Calculated properties

Compound & Space group & Case & Functional & Remark & Result \\
\hline
NbZn7Se8 & Cm & close pair & hybrid DFT (HSE06) & - & calculated largest spacing between adjacent energy levels near the Fermi level 0.804 eV; calculated E$_{LUMO}$ − E$_{HOMO}$ 0.239 eV; net spin magnetic moment per cell 6 μB \\
Sb$_{4}$S$_{3}$SeTe$_{2}$ & R3m & - & PBEsol+D3(BJ) & doubtful: it includes the strain energy of another functional's geometry & formation enthalpy -0.19 eV per atom \\
Ba$_{2}$Ag$_{3}$ZnAl$_{4}$ & P$\bar{4}$m2 & neutral zinc-on-aluminum antisite defect (ZnAl) (site 2 of 3), 40 atoms per supercell & DFT-PBEsol & - & density of states within about 0.4 eV of the Fermi energy 0.632 states/eV per atom \\
Nb$_{5}$V(100) surface & C2/m & 19.4 Å thick film & DFT-PBEsol & - & E$_{vac}$ − E$_{F}$ 3.83 eV \\
Ta$_{2}$WMoSe$_{8}$ & P3m1 & vanadium dopant on a tantalum site (site 2 of 2), site fraction 1/6 & r²SCAN+D3(BJ) & doubtful: it includes the strain energy of another functional's geometry & energy of substitution -0.05 eV \\
ZrNiSi & Imm2 & - & MS1 & - & density of states within about 0.2 eV of the Fermi energy 0.626 states/eV per atom \\
CsHgBiF6 & P312 & (11-20) surface, 9.4 Å film & hybrid DFT (HSE06) & - & calculated lowest direct band-gap energy E$_{dir}$ 4.432 eV \\
Sb$_{2}$SSeI$_{2}$ & Pm & two-dimensional (2D) nanosheet, number of layers: 2 & PBEsol+D3(BJ) & - & directionally averaged hole effective mass (harmonic mean) 1.293 m₀ \\